Simulation summary

* CH3NCH adsorbed on Mo(110): rev-vdW-DF2 net Bader charge on the adsorbate -1.00 e, work function change on adsorption (one adsorbate per 1.12 nm²) -0.60 eV, highest harmonic wavenumber of the adsorbate 3005 cm-1
* α-PbO₂-type TiO₂ with 2 Gd substituted for Ti and 1 O vacancy per 12 formula units, lowest arrangement found, stress-free: GGA-PBEsol (remark: the same calculation in r2SCAN+rVV10 missed its lab check; the rutile cell is partly reconstructed; the rutile cell can't hold a distortion that may lower it; the α-PbO2-type cell is partly reconstructed; these methods wrongly put other TiO2 phases below rutile; the α-PbO2-type cell's phonons weren't tested) energy relative to the rutile phase -82.3 meV per formula unit
* second intermediate in the aqueous cleavage of the Si-Si bond of Si(OH)3-SiH2OH (a cluster model of silicon) by water, 3 further explicit waters, in pure water, associative path; at this point: adduct: B3LYP-D4/C-PCM Si-Si distance (bond to the leaving group) 2.346 Å
* clean Si(001)-2×1 with its top two layers of Ge, neutral Sn atom on Si's site, 2.36 nm² cell: r2SCAN+rVV10 mean length of the Sn atom's bonds to the host (in the third atomic layer (between the dimer rows)) 2.57 Å, mean length of the Sn atom's bonds to the host (in the fourth atomic layer (between the dimer rows)) 2.55 Å, mean length of the Sn atom's bonds to the host (in the fourth atomic layer (under a dimer row)) 2.54 Å, mean length of the Sn atom's bonds to the host (in the sixth atomic layer) 2.53 Å, mean length of the Sn atom's bonds to the host (in the ninth atomic layer) 2.53 Å
* gaseous PPhCl2⁺, doublet, cation of: dichloro(phenyl)phosphine: ωB97X-D3(BJ) Hirshfeld charge on the P atom 0.42 e, Hirshfeld charge on the phenyl ligand 0.34 e, Hirshfeld charge on each Cl atom 0.12 e, Hirshfeld spin population on the P atom 0.52, Hirshfeld spin population on the phenyl ligand 0.23, Hirshfeld spin population on each Cl atom 0.13
* H interstitial close to the Si(110)/SiO₂ interface, 5.2 Å into the amorphous SiO2 from interface 2, bonded to 1 O at charge +1, bonded to 1 Si at charge -1: TASK (remark: one site in one model; one charge is only metastable; a lower state of another sort isn't counted; its depth differs with its charge; the same calculation in HSE06 missed its lab check) transition level above valence band of Si (+1/0) 1.52 eV
* SiClF(a) → SiCl(a) + F(a) on CoSi(100)-Co/Si: rev-vdW-DF2 (remark: this method missed its lab check) activation barrier from the adsorbed reactant 0.66 eV
* one titanium atom incorporated on the iridium sublattice of IrSi at 0.6 Å below the silicon-terminated (011) face, axes b < a < c: RPBE on rescaled rev-vdW-DF2 geometries (remark: the same calculation in rev-vdW-DF2 missed its lab check on pure metals) substitution energy (Ti taken from solid Ti, Ir returned to solid Ir) 0.35 eV, segregation energy (from the like site 3.5 Å deep, negative if this site is favored) 0.38 eV
* gaseous RuCl2(CO), name: carbonyldichlororuthenium: binary-encounter-Bethe (BEB) theory on Hartree-Fock orbitals with an ωB97M-V threshold (remark: not checked against measurements; Hartree-Fock's electronic state may differ from DFT's) electron-impact ionization rate coefficient (Maxwellian electrons, kT = 2 eV) 2.2e-16 m³/s, electron-impact ionization rate coefficient (Maxwellian electrons, kT = 3 eV) 2.1e-15 m³/s, electron-impact ionization rate coefficient (Maxwellian electrons, kT = 5 eV) 1.5e-14 m³/s, electron-impact ionization rate coefficient (Maxwellian electrons, kT = 10 eV) 8.4e-14 m³/s
* gas-phase dissociative electron attachment e⁻ + Pd(allyl)F → Pd(allyl) + F⁻: B2GP-PLYP-D3(BJ)//ωB97X-D3(BJ) (remark: not checked against measurements) thermochemical threshold energy at 0 K 1.16 eV
* wz-ZnO with a cation-site Be concentration of 8.33%, (0001) film at -1% biaxial strain, one quasi-random Zn44Be4O48 cell, single domain: GGA-PBEsol (remark: not checked against measurements) piezoelectric constant e33 1.08 C/m², piezoelectric constant e31 -0.71 C/m², piezoelectric constant e15 -0.52 C/m², piezoelectric constant e31,f of a clamped film -1.21 C/m²
* wurtzite AlN with Hf on 6.25% of the cation sites and compensating vacancies on 2.08% of the cation sites, stress-free, one quasi-random Al44Hf3N48 cell: DFT-LDA (remark: not checked against measurements) lattice constant a 3.123 Å, lattice constant c 4.962 Å
* In on As's site near the interface of Al2O3 on In-terminated InAs(001), 5.1 Å into the InAs from interface 1, the upper cation-terminated (001) face of InAs against Al2O3, at a site bonded to 4 In: HSE (remark: one site in one model) net spin moment (charge state -1) 1 μB, length of the In atom's shortest bond, to In (charge state -1) 2.702 Å, intrinsic atomic orbital (IAO) charge of the In atom (charge state -1) -0.27 e, largest Hirshfeld spin of one atom, on In (charge state -1) 0.23 μB
* fluorinated rutile TiO₂(110) surface (5.2 terminal F/nm², 5.2 bridging F/nm²), surface F atom (bonded to Ti; level with the surface's top heavy atom; one of 6 alike): r2SCAN+rVV10 (remark: one of several forms of this termination; the surface is metastable, as it has a lower form) bond length F-Ti 1.76 Å
* bare W(110) substrate, ordered monolayer of the amine C10H6F17N (R-NH2 → RNH2*, R = 1H,1H,2H,2H-perfluorodecyl), 3.54 molecules per nm², 1 per cell: BEEF-vdW on rev-vdW-DF2 geometries (remark: this kind of calculation missed its lab check; such changes were mostly too negative) change in work function on coating -1.28 eV
* α-cristobalite SiO2(101) with 4.9 single silanols per nm², adsorbed product of the step O-H* + SiH2(NEt2)2 → O-SiH2(NEt2)* + HNEt2, coverage 0.61 per nm²: r2SCAN on r2SCAN+rVV10 geometries (remark: the product may have lower forms) shift of the vacuum level by the adsorbate (relative to the adsorbate-free surface) -0.55 eV
* Ti(cyclo[CCHCHCHCHCH])(C6H6) adsorbed on Si-terminated C54-TiSi2(111) precovered with 15.4 Si per nm², 1.82 nm² cell: optB88-vdW//rev-vdW-DF2 (remark: the same calculation in rev-vdW-DF2 missed its lab check on clean surfaces; the surface itself rearranges; the layer rearranges into a lower form than its reference; the layer is metastable; it binds differently on the clean surface) change in adsorption energy from the clean surface (positive if weaker) -1.07 eV
* neutral Ni atom interacting with a neutral Sn atom in vacuum, lowest electronic state found, spin-unrestricted: scalar-relativistic MP2 (remark: less sure, as one determinant describes the pair poorly; unlike r2SCAN's) net number of unpaired spins (2.2 Å apart) 2
* 4H-silicon carbide, F–vacancy complex (F_C–Va_Si), 4H polytype, charge +1, spin 1, on the hexagonal site of Si and the quasi-cubic site of C, about Cs symmetry, nucleus: Si with 4 C at 1.83 to 1.91 Å, 1.83 Å from the atom with the most spin, mean of 2 alike, the lower in isotropic coupling's size of 2 such: DD-PBE0 on HSE06 geometries (remark: the isotropic part lacks core polarization) isotropic ²⁹Si hyperfine coupling a 11.0 MHz, axial ²⁹Si hyperfine coupling b (A∥ = a + 2b) -0.30 MHz
* WO₂Cl₂ + AlI₃ → WO₂ClI + AlClI₂ (gas-phase ligand exchange): ωB97M-V//ωB97X-D3(BJ) (remark: not checked against measurements) reaction enthalpy at 298 K -5.0 kJ/mol, Gibbs energy of reaction at 100 °C and 1 bar -11.4 kJ/mol, Gibbs energy of reaction at 200 °C and 1 bar -13.3 kJ/mol, Gibbs energy of reaction at 300 °C and 1 bar -15.1 kJ/mol, Gibbs energy of reaction at 400 °C and 1 bar -17.0 kJ/mol
* amorphous InGaZnO4 of low density (5.53 g/cm³), O atom (bonded to 3 In; 2.70 Å from the defect) at an O vacancy (charge 0; the missing O was bonded to 3 In and 1 Ga; nearest metals In at 1.5 Å, Ga at 1.8 Å, In at 2.6 Å, In at 2.7 Å and Ga at 3.2 Å): LAK on r2SCAN geometries (remark: such values missed their lab check; a learned potential made the glass; includes a lasting rearrangement of the glass) quadrupole coupling C_Q of ¹⁷O 2.69 MHz
* amorphous oxide with a metal composition of In:Ga:Zn = 4:1:1, Zn atom (bonded to 4 O; 3.80 Å from the defect) at an O vacancy holding one H (charge -1; as H on metal; the missing O was bonded to 3 In and 1 Ga; nearest metals In at 2.2 Å, In at 2.2 Å, Ga at 2.6 Å, In at 2.9 Å and In at 3.0 Å): LAK on r2SCAN geometries (remark: such values missed their lab check; a learned potential made the glass; metals trap two of the electrons, and in HSE06 such forms are almost never as stable as charge +1; includes a lasting rearrangement of the glass) quadrupole coupling C_Q of ⁶⁷Zn 29.6 MHz
* bare Pnma-NiSi(010) (shortest cell edge along b), surface Ni atom (bonded to 4 Si, and to Cl of the adsorbate; 0.1 Å above the adsorbate-free surface's top heavy atom) beside intact adsorbed Si2Cl6, coverage 0.89 per nm²: r2SCAN on r2SCAN+rVV10 geometries (remark: the thin slab distorts; the surface is metastable, as it has a lower form; at best metastable, as a reacted form is lower) Bader charge of Ni (ground state) -0.41 e, Bader charge of Ni (with the core hole, counting its charge) -0.02 e
* amorphous oxide with a metal composition of In:Ga:Zn = 2:1:1, In atom (neighbours O at 2.09, 2.12, 2.21 and 2.23 Å; H at 1.74 Å; nearest metal Zn at 3.28 Å; 1.74 Å from the defect) at interstitial H (charge -1; as H on metal; nearest metals In at 1.7 Å, Zn at 2.3 Å, Ga at 3.0 Å, In at 3.4 Å and In at 3.4 Å): LAK ΔSCF on r2SCAN geometries (remark: not checked against measurements; a learned potential made the glass; usually not the lowest form at this charge; without the cell's charged background, about 0.2 eV higher per unit of positive charge) core-level In 3d binding-energy shift (relative to its element's mean in the defect-free film) -0.54 eV
* dissociative electron attachment to gas-phase BBrI yielding I⁻ and BBr: r2SCAN-D4//ωB97X-D3(BJ) (remark: not checked against measurements) thermochemical threshold energy at 0 K -0.60 eV
* β-silicon nitride, P incorporated on the N sublattice (P_N), charge +1, spin 1/2, on the N site with 3 Si at a mean 1.73 Å, about C3h symmetry, nucleus: N with 3 Si at 1.71 to 1.74 Å, 2.99 Å from the atom with the most spin, mean of 6 alike: HSE (remark: this charge is never the stable one) isotropic ¹⁴N hyperfine coupling a 1.49 MHz, axial ¹⁴N hyperfine coupling b (A∥ = a + 2b) 0.73 MHz, quadrupole coupling eQVzz/h of ¹⁴N -2.16 MHz, field-gradient asymmetry η 0.26, net spin on the atom (in its Voronoi cell) 0.011 electrons, net s spin on the atom (in its PAW sphere) 0.001 electrons
* cyclo[CH(SiCl)CHCHCHCH]* -> cyclo[CH(Si)CHCHCHCH]* + Cl* on Si-terminated CoSi₂(111): harmonic transition-state theory on r2SCAN+rVV10//rev-vdW-DF2 (remark: the same calculation in rev-vdW-DF2 missed its lab check on barriers) log10 of the forward rate constant in s⁻¹ (200 °C) 5.4, log10 of the forward rate constant in s⁻¹ (300 °C) 7.1, log10 of the forward rate constant in s⁻¹ (400 °C) 8.3, log10 of the backward rate constant in s⁻¹ (300 °C, per site at unit coverages) 4.4
* hydroxylated monoclinic HfO2(-111), with 2.3 terminal OH and 2.3 bridging OH per nm², C atom (bonded to 2 H, N and C; one of 2 alike) of intact adsorbed trimethyl(pyrrolidino)silane, coverage 0.76 per nm²: r2SCAN+rVV10 bond length C-H 1.09 Å, bond length C-N 1.52 Å, bond length C-C 1.53 Å, height above the adsorbate-free surface's top heavy atom 1.5 Å
* HfCp(NMe2)3 adsorbed on bare bixbyite In2O3(111), coverage 0.56 per nm², intact: r2SCAN+rVV10 net Bader charge on the adsorbate 0.17 e, vacuum level shift on adsorption -0.71 eV
* the reaction Rh(acac)(cod)* → Rh(cyclo[CH2CH2CHCHCH2CHCHCH])(acac)* + H* on Rh(111) precovered with 10.2 H per nm², 1.57 nm² cell, acac: acetylacetonate, cod: 1,5-cyclooctadiene: harmonic transition-state theory on optB88-vdW//rev-vdW-DF2 (remark: the same calculation in rev-vdW-DF2 missed its lab check on clean surfaces' barriers; may be too fast, as any rise to the separated fragments isn't counted) log10 of the forward rate constant in s⁻¹ (200 °C) 3.2, log10 of the forward rate constant in s⁻¹ (300 °C) 4.8, log10 of the forward rate constant in s⁻¹ (400 °C) 6.0
* gas-phase dissociative ionization e⁻ + AsHPh → AsH + Ph⁺ + 2 e⁻: PBE0-D3(BJ)//ωB97X-D3(BJ) (remark: not checked against measurements) thermochemical threshold energy at 0 K 11.33 eV
* near-interface oxygen vacancy in a-ZrO₂/a-Al₂O₃, 5.7 Å into the amorphous ZrO2 from interface 1, at a site bonded to 3 Zr: TASK (remark: one site in one model; the glass itself may hold the carrier; a lower structure may be missing; the same calculation in HSE06 missed its lab check) transition level above valence band of amorphous ZrO2 (+2/+1) 3.96 eV